Simulation summary

| Formula | Symmetry | Case | Theory | Remark | Result |
|---|---|---|---|---|---|
| Zr(NMe2)4 adsorbed on bare bixbyite Y2O3(111) | - | not dissociated, surface concentration 0.52E14 cm-2 | rev-vdW-DF2//r2SCAN+rVV10 | not checked against measurements | E_slab+ads − E_slab − E_ads,free -2.81 eV |
| amorphous SiO2 film surface with an areal OH density of 4.1/nm² | - | reaction O-H* + Hf(NMe2)4 → O-Hf(NMe2)3* + HNMe2 (Hf(NMe2)4 = tetrakis(dimethylamido)hafnium) at a full inhibitor layer of pivalic acid (bound by tBuCOOH + OH* → C5H9O2* + H2O; 2.8 per nm²), less one molecule per cell,, in-plane cell area 1.45 nm², pressure of the gas 10 Pa | transition-state theory on r2SCAN+rVV10 | not checked against measurements; one patch of a glass that a learned potential made; the slab has a lower form; with estimated vibrations | Arrhenius-form activation energy for release of the gaseous product from the surface at 250 °C 0.64 eV; log₁₀ of the Arrhenius prefactor for desorption of the gaseous reaction product, in s⁻¹, at 250 °C 16.8; log10 of the rate coefficient for desorption of the gaseous product in s⁻¹ at 250 °C 10.6 |
| α-PbO2-type TiO2 with 2 Nd for Ti and 1 O vacancy in 16 formula units | - | lowest arrangement found, stress-free | r2SCAN+rVV10 | this method missed its lab check; the rutile cell is partly reconstructed; the rutile cell can't hold a distortion that may lower it; the α-PbO2-type cell is partly reconstructed; these methods wrongly put other TiO2 phases below rutile; the α-PbO2-type cell's phonons weren't tested | ΔE_tot w.r.t. the rutile-type phase -111.3 meV per formula unit |
| gas-phase reaction ZrCl4 + H2S → ZrCl3(SH) + HCl | - | - | transition-state theory on PBE0-D3(BJ) | not checked against measurements; the saddle lies below the separated products; the barrier from the reactants' complex may be much higher | log10 of the effective first-order rate constant in s⁻¹ for 100 Pa of coreactant at 200 °C -2.4; log10 of the effective first-order rate constant in s⁻¹ for 100 Pa of coreactant at 300 °C -1.4; log10 of the effective first-order rate constant in s⁻¹ for 100 Pa of coreactant at 400 °C -0.7 |
| gas-phase dissociative electron attachment e⁻ + ScCl2(NHMe) → ScCl(NHMe) + Cl⁻ | - | - | CCSD(T)//ωB97X-D3(BJ) | not checked against measurements | 0 K thermochemical threshold energy 1.91 eV |
| vacancy at a Ge site in free-standing monolayer puckered GeSe | - | - | dielectric-dependent range-separated hybrid r2SCAN | one charge is never the lowest in HSE06 (negative U); an unsure charge correction; a charge is only barely stable; such values missed their lab check | (2+/1+) level relative to the valence band maximum 0.21 eV; (2+/1+) level's depth below the conduction band minimum 2.45 eV; ε(+2/+1) vs. vacuum -5.31 eV; (1-/2-) level relative to the valence band maximum 1.50 eV; (1-/2-) level's depth below the conduction band minimum 1.16 eV; ε(-1/-2) vs. vacuum -4.02 eV |
| asymmetric Σ33 CSL boundary in bcc Mo with interstitial C, planes (-2 -13 5)/(-3 -3 2), misorientation 33.6° | - | position 40 in the MLIP stability order of 76 sites (most stable = 1), coverage of 0.72 solute atoms per nm² | r2SCAN | not checked against measurements | solute segregation energy with respect to the most stable solute site in bulk Mo (negative for attraction) -1.02 eV |
| B-substituted GaN in the rocksalt structure (B cation-site fraction 2.08%) | - | fully relaxed, single Ga47BN48 SQS | r2SCAN+rVV10 | the same calculation in HSE06 missed its lab check | calculated band gap (counting any defect levels) 1.29 eV |
| bare, unpassivated (001) surface of the C54 polymorph of TiSi2 | - | surface Ti atom (bonded to H and 7 Si, and to C and Al of the adsorbate; 0.1 Å above the adsorbate-free surface's top heavy atom) beside reacted AlMe2Cl (inserted into a surface bond), coverage 0.64 × 10¹⁴ cm⁻² | r2SCAN on r2SCAN+rVV10 geometries | the thin slab distorts; the surface is metastable, as it has a lower form; other products may be lower | initial-state Bader charge of Ti (no core hole) 1.27 e; Q_Bader of Ti (final state, incl. core-hole charge) 0.87 e |
| amorphous InGaZnO_x (In/Ga/Zn molar ratio 4/1/1) | - | O atom (bonded to 3 In and 1 Ga at 1.98 to 2.32 Å), pristine, quenched model 4 | HSE06 on r2SCAN geometries | such values missed their lab check; a learned potential made the glass | ¹⁷O quadrupolar coupling constant C_Q 2.29 MHz |
| anatase TiO2 with 1 Si for Ti in 16 formula units | - | stress-free | PBEsol | the same calculation in r2SCAN+rVV10 missed its lab check; these methods wrongly put other TiO2 phases below rutile | ΔE_tot w.r.t. the rutile-type phase -51.5 meV per formula unit |
| gaseous SbHCl2⁻ | - | doublet, anion of: dichlorohydridoantimony | ωB97X-D3(BJ) | - | energy of zero-point vibrations 0.209 eV |
| an isolated pair of neutral Si and Ga atoms | - | lowest electronic state found, relative to the separate atoms | scalar-relativistic MP2 | not checked against measurements | E_int at R = 1.2 Å 28.01 eV; E_int at R = 1.3 Å 18.50 eV; E_int at R = 1.4 Å 11.77 eV; E_int at R = 1.5 Å 7.121 eV; E_int at R = 1.6 Å 3.909 eV; E_int at R = 1.8 Å 0.294 eV |
| α-Al2O3 | - | point defect Cu_Al, charge -1, spin 1/2, about C1 symmetry, nucleus: Al with 6 O at 1.84 to 1.98 Å, 3.54 Å from the atom with the most spin | HSE06 | the isotropic part lacks core polarization | ²⁷Al Fermi contact coupling A_iso 2.64 MHz; axial hyperfine coupling constant b of ²⁷Al with A∥ = a + 2b 0.74 MHz |
| amorphous InGaZnO_x (In/Ga/Zn molar ratio 2/1/1) | - | In atom (neighbours O at 2.10, 2.12, 2.12, 2.23, 2.42 and 2.52 Å; nearest metal Zn at 3.27 Å; 3.18 Å from the defect) at interstitial H (charge +1; as a hydroxyl; nearest metals Zn at 2.5 Å, In at 2.7 Å, In at 2.8 Å, In at 3.2 Å and In at 3.2 Å) | LAK ΔSCF on r2SCAN geometries | not checked against measurements; a learned potential made the glass; without the cell's charged background, about 0.2 eV higher per unit of positive charge | In 3d chemical shift in binding energy, referenced to the average of all In sites in the defect-free film 0.03 eV |
| K–Se pair (neutral atoms, isolated) | - | lowest state identified, atoms colliding head-on, vs. initial relative kinetic energy | scalar-relativistic Hartree-Fock | not checked against measurements | minimum approach distance at an energy of 1 eV 2.167 Å; minimum approach distance at an energy of 3 eV 1.996 Å; minimum approach distance at an energy of 10 eV 1.698 Å; minimum approach distance at an energy of 30 eV 1.364 Å; minimum approach distance at an energy of 100 eV 1.055 Å; minimum approach distance at an energy of 300 eV 0.779 Å |
| wurtzite OZn | P63mc | Si_i migration, path: the lowest for long-range travel within one plane, charge +4 | HSE06 | not checked against measurements | migration barrier 2.43 eV |
| gas-phase reaction TaCl4(NMe2) → TaHCl4 + MeN=CH2 | - | - | CCSD(T)//PBE0-D3(BJ) | not checked against measurements; the saddle lies below the separated products | ΔH‡ (298 K), one step 179.5 kJ/mol |
| electron-impact fragmentation of SnF2(OH)2 gas into the positive ion SnF2(OH)⁺ and the negative ion OH⁻ | - | - | CCSD(T)//ωB97X-D3(BJ) | not checked against measurements | 0 K thermochemical threshold energy 11.38 eV |
| gaseous RhF2 | - | name: rhodium difluoride | B2GP-PLYP-D3(BJ)//ωB97X-D3(BJ) | not checked against measurements | vertical IP 10.99 eV; adiabatic ionisation potential (AIP) 10.76 eV; VEA 2.51 eV; adiabatic electron affinity E_ea 2.64 eV; anion VDE 2.87 eV |
| V_O in the a-Al2O3/W(110) stack (two W(110) electrodes, O excess of 6.2 nm⁻²) | - | in the a-Al2O3 dielectric, 3.8 Å from the terminating plane of the electrode at interface 1, first shell of 3 Al, density per area 8.8×10¹³ cm⁻² | r2SCAN | one site in one model; only metastable here; unstable Bader basins | number of electrons transferred from the defect to the electrode (Bader) 0.87 |
| decomposition of surface-bound CH2NC to surface-bound CHNC and hydrogen adatom on Ru(0001) | - | - | harmonic transition-state theory on rev-vdW-DF2 | this method missed its lab check on barriers | log10 of the rate constant of the forward reaction in s⁻¹ at 200 °C 9.6; log10 of the rate constant of the forward reaction in s⁻¹ at 300 °C 10.1; log10 of the rate constant of the forward reaction in s⁻¹ at 400 °C 10.5; log10 k_b (s⁻¹ per site, unit coverages) at 300 °C 8.2 |
| the gas-phase dissociative electron attachment e⁻ + GaClBr2 → GaClBr + Br⁻ | - | - | CCSD(T)//ωB97X-D3(BJ) | not checked against measurements | 0 K thermochemical threshold energy 0.28 eV |
| anatase TiO2 with 1 Al for Ti and 1 Ta for Ti in 8 formula units | - | lowest arrangement found, stress-free, space group P-42m | r2SCAN+rVV10 | not checked against measurements | ECoN(Al) 6; greatest distance of any Al atom from its ideal site 0.00 Å; average Ta bond length 1.972 Å; minimum bond length around Ta 1.960 Å; ECoN(Ta) 6; greatest distance of any Ta atom from its ideal site 0.00 Å |
| Ge-I | - | point defect Ca_Ge | r2SCAN | - | Q_Bader(Ca), q = 0 1.35 e; Q_Bader(Ca), q = -2 1.35 e |
| clean, flat (210) facet of CsCl-structured RuAl with Al termination | - | (1×1) surface cell | r2SCAN | - | Δd_12/d_12 -21.8 % |
| ordered Hf0.5Zr0.5O2 | Pc | V_O-V_Zr pair, polar orthorhombic phase, Hf and Zr in alternate (001) planes, charge -3, spin 1/2, on the O site with 1 Hf and 2 Zr at a mean 2.11 Å, about C1 symmetry, nucleus: O with 1 Zr at 1.92 Å and 1 Hf at 2.00 Å, 4.85 Å from the atom with the most spin | r2SCAN on HSE06 geometries | - | C_Q(¹⁷O) -0.87 MHz; local spin population from Voronoi analysis 0.034 electrons |
| w-InN | - | point defect Co_In | HSE06 | - | nearest-neighbour Co–N distance, charge state +1 1.92 Å; Δr(Co) from the lattice site, q = +1 0.01 Å; nearest-neighbour Co–N distance, charge state 0 1.98 Å; Δr(Co) from the lattice site, q = 0 0.01 Å |
| monoclinic HfO2 | P21/c | interstitial Ti, charge -1, spin 1/2, about C1 symmetry, nucleus: Ti with 6 O at 2.05 to 2.64 Å and 3 Hf at 2.51 to 2.79 Å, part of the defect and with the most spin | r2SCAN on HSE06 geometries | - | local spin population from Voronoi analysis 0.478 electrons |
| the reaction AlH2(CH3)* → AlH(CH3)* + H* on Al-terminated γ-TiAl(110) | - | - | rev-vdW-DF2 | - | TS Al···H distance (bond cleavage) 2.29 Å; ν_imag of the transition state (magnitude, slab frozen) 55 cm⁻¹; net Bader charge of the adsorbate at the transition state -1.32 e; ZPE difference between transition state and initial state -0.01 eV |
| Al-substituted anatase TiO2 with 4 Al on the Ti sublattice and 2 vacancies on the O sublattice per 16 f.u. | - | minimum-energy configuration among those examined, no residual stress, sp. gr. P-1, anatase parent-cell axes (a ≤ b) | PBEsol | the same calculation in r2SCAN+rVV10 missed its lab check; a lower form of the anatase cell exists | frequency of the soft mode polarized along a 306 cm⁻¹; soft-mode frequency (E ∥ b) 313 cm⁻¹; wavenumber of the soft transverse optical phonon polarised along c 313 cm⁻¹; soft-mode fraction of the ionic dielectric constant along a 0.16; soft-mode dielectric strength normalised to the sum over all polar phonons (E ∥ b) 0.28; proportion of the ionic dielectric response along c arising from the soft phonon 0.13 |
| Si0.5Ge0.5(100)-(2×1) with the dangling bond of every dimer atom saturated by one H | - | C atom (in C5H9N2, which has no bond to the surface; bonded to 3 H and N; one of 2 alike) of reacted 1,3-dimethylimidazol-2-ylidene (turned into C5H9N2 (with H from the slab, with no bond to the surface)), coverage 0.82 × 10¹⁴ cm⁻² | r2SCAN+rVV10 | one random arrangement of the alloy; other products may be lower | C-H bond length (min) 1.09 Å; longest C–H bond length 1.10 Å; C-N bond distance 1.44 Å; Δz above the uppermost heavy atom of the adsorbate-free surface 2.2 Å |